With r²SCAN+rVV10, we obtain for monoclinic Rb$_2$LiBiBr$_6$ [C2/m] an average volume per atom of 32 A^3/atom. Calculations on tetragonal LaIrGe$_3$ [I4mm] with DFT (r2SCAN) yield an E$_{form}$ of -0.8 eV per atom.